{"formula": "AlCr8Zr3", "sg": "P3m1", "case": "Hf substitutional on Zr (Hf_{Zr}) (next to 12 Cr and 4 Zr), on 1 of 9 sublattice sites", "xc": "r²SCAN-L", "DOS within ~0.4 eV of EF [states/eV per atom]": 1.015}
{"formula": "Ge3Ta3TiV2", "sg": "Amm2", "xc": "MACE-MPA-0 (machine-learned potential)", "aggregate shear-wave velocity VS [km/s]": 2.933, "Debye temperature derived from elastic moduli [K]": 390.5}
{"formula": "RuB", "case": "(11-20) film, about 7 Å thick, with Fe for the outermost Ru", "xc": "PBEsol", "workfunction [eV]": 4.2}
{"formula": "O4Ra2Zr", "sg": "I4/mmm", "xc": "PBEsol", "remark": "without LO-TO splitting", "highest-frequency Γ mode without LO–TO splitting [cm-1]": 513}